Computed values

Ti2AlCu (space group P4/mmm), on the lattice of Ti2AlAg
functional: MACE-MPA-0 (machine-learned potential)
remark: without LO-TO splitting
maximum zone-center phonon frequency (no LO-TO splitting): 256 cm-1

BiGeSbSe4 (space group R3m)
functional: LDA
remark: doubtful: it includes the strain energy of another functional's geometry
formation energy from the elements: -0.25 eV atom⁻¹